Simulation summary

| Crystal | Case | Functional | Remark | Thermochemical reaction threshold ΔE(0 K) [eV] |
|---|---|---|---|---|
| ion-pair production in the gas phase (e + SnCl₂(NH₂)₂ → SnCl₂(NH₂)⁺ + NH₂⁻ + e) | - | r²SCAN-D4//ωB97X-D3(BJ) | not checked against measurements | 10.37 |
| gas-phase ion-pair formation e⁻ + YCl3(NCMe) → YCl2(NCMe)⁺ + Cl⁻ + e⁻ | NCMe: acetonitrile | PBE0-D3(BJ)//ωB97X-D3(BJ) | not checked against measurements | 7.26 |
| gas-phase dissociative electron attachment e⁻ + RuMeCl3 → RuMeCl2 + Cl⁻ | - | PBE0-D3(BJ)//ωB97X-D3(BJ) | not checked against measurements; a ground state's spin is unsure | -1.00 |
| gas-phase dissociative electron attachment e⁻ + IrCp(thf) → Ir(thf)⁻ (as loosely held pieces) + Cp | thf: tetrahydrofuran | PBE0-D3(BJ)//ωB97X-D3(BJ) | not checked against measurements; a ground state's spin is unsure | 2.27 |
| the gas-phase ion-pair formation e⁻ + HfCp2(OH)2 → HfCp2(OH)⁺ + OH⁻ + e⁻ | - | B2GP-PLYP-D3(BJ)//ωB97X-D3(BJ) | not checked against measurements | 8.59 |
| gas-phase dissociative electron attachment e⁻ + SeH(tBu) → SeH + tBu⁻ | - | B2GP-PLYP-D3(BJ)//ωB97X-D3(BJ) | not checked against measurements | 2.63 |
| dissociative ionization of gaseous SnHI into SnI + H⁺ + 2 e⁻ by electron impact | - | ωB97M-V//ωB97X-D3(BJ) | not checked against measurements | 15.92 |
| the gas-phase dissociative ionization e⁻ + TaO(OMe)3 → TaO(OMe)2 + OCH3⁺ (rearranged) + 2 e⁻ | - | ωB97M-V//ωB97X-D3(BJ) | not checked against measurements | 12.10 |